First-principles data

With r2SCAN+rVV10, we obtain for a vacuum-separated HfO$_{2}$ (101) slab containing 6 cation planes and constructed from the non-centrosymmetric orthorhombic structure (space group Pca2_1) (polar axis c, 1×2 cell, with 1 × (O²⁻ added on the positive face and O²⁻ taken off on the negative face) per 73 Å² cell) (remark: not checked against measurements) a ⟨M–O⟩ bond length of 2-coordinated O at the positive polar (P⁺) termination of 1.99 Å, an avg. Bader charge of O (CN = 2, +P surface) of -1.26 e, a ⟨M–O⟩ bond length of 3-coordinated O at the positive polar (P⁺) termination of 2.11 Å and an avg. Bader charge of O (CN = 3, +P surface) of -1.31 e.
With HSE06, we obtain for O$_\text{i}$–H$_\text{i}$ in GaInO$_{4}$Zn (P2/m, monoclinic) (with its cations ordered, in its lowest form at each charge) (remark: not checked against measurements) a hydrostatic strain-induced shift in formation energy for charge state q = -1 at ΔV/V = -1.5%, with E$_{F}$ at the valence band maximum of 211 meV, a hydrostatic strain-induced shift in formation energy for charge state q = -1 at ΔV/V = +1.5%, with E$_{F}$ at the valence band maximum of -213 meV, a change in defect formation energy at +2% biaxial strain in the (001) plane for charge state -1, with the Fermi level at the VBM of -493 meV, a ΔE$_{f}$ (q = -1, E$_{F}$ = E$_{VBM}$) at -1% strain under uniaxial stress along [100] of 68 meV and a ΔE$_{f}$ (q = -1, E$_{F}$ = E$_{VBM}$) at +1% strain under uniaxial stress along [100] of -67 meV.
Calculations on the reaction O-[C3H9Si]* + MoO2Cl2 → O-MoO2Cl* + [C3H9Si]Cl at a full inhibitor layer of (dimethylamino)trimethylsilane (bound by SiMe3(NMe2) + H* → SiC3H9* + C2H7N; 2.8 per nm²), less one molecule per cell, on amorphous SiO$_{2}$ with 4.1 OH/nm² (1.45 nm² cell, gas at 10 Pa) with transition-state theory on optB88-vdW//r2SCAN+rVV10 (remark: not checked against measurements; one patch of a glass that a learned potential made; the slab has a lower form; with estimated vibrations) yield a log10 of the net turnover frequency in s⁻¹ at 250 °C, neglecting competing reactions of -8.9, a log10 of the net turnover frequency in s⁻¹ at 400 °C, neglecting competing reactions of -7.0 and a log10 of the net turnover frequency in s⁻¹ at 550 °C, neglecting competing reactions of -5.7.
With scalar-relativistic ωB97M-V, we obtain for a single gas-phase pair of neutral Ar and Xe atoms (lowest electronic state found, relative to the separate atoms) (remark: the same calculation in r2SCAN missed its lab check on noble gases' repulsion below 80 eV) an E$_{int}$ at R = 2 Å of 8.969 eV, an E$_{int}$ at R = 2.2 Å of 4.989 eV, an E$_{int}$ at R = 2.4 Å of 2.703 eV, an E$_{int}$ at R = 2.6 Å of 1.420 eV, an E$_{int}$ at R = 2.8 Å of 0.717 eV and an E$_{int}$ at R = 3 Å of 0.343 eV.